Computed values

| formula | case | method | monoclinic angle β [°] | unit-cell volume per cation site [Å3] |
|---|---|---|---|---|
| monoclinic HfO2 (P21/c) alloyed with Al and Mo at 6.25% and 3.12% of the metal sites, respectively | unstressed, disorder represented by a single Hf29Al2MoO64 quasirandom cell | r2SCAN+rVV10 | 99.0 | 33.91 |